[DFT (r2SCAN)] monoclinic Ta6C5 [C2/m]: mean bond length at the Ta site for 5-fold coordination = 2.208 Å
[DFT (PBEsol)] triclinic KNaTaNbS6 [P1]: mean bond length at the Ta site for 5-fold coordination = 2.365 Å